Simulation summary

Sr$_4$As$_2$Te in I4$_1$/amd, tetragonal, $\mathrm{Se_{As}}$ center, 1-in-8 replacement
functional: HSE06
calculated width of the largest electronic gap close to E$_F$: 1.630 eV
calculated energy gap between occupied and unoccupied states: 0.000 eV

In7P5Sb2 in P1, Sn substituting for In (site 1 of 7), 1 in 14
functional: HSE06
calculated width of the largest electronic gap close to E$_F$: 0.326 eV
calculated energy gap between occupied and unoccupied states: 0.000 eV

SnS2 in R-3m, Zr substituting for Sn (site 1 of 2), 1 in 12
functional: HSE06+D3(BJ)
calculated width of the largest electronic gap close to E$_F$: 1.457 eV
calculated energy gap between occupied and unoccupied states: 1.457 eV
experiment: undoped SnS2 (CdI2 type, berndtite, P-3m1): band gap 2.2 eV

CdHgZn$_2$S$_4$ in I$\bar{4}$, tetragonal, $\mathrm{Hg_{Cd}}^{×}$ center, 32-atom host supercell
functional: DD-PBE0
calculated width of the largest electronic gap close to E$_F$: 1.800 eV
calculated energy gap between occupied and unoccupied states: 1.800 eV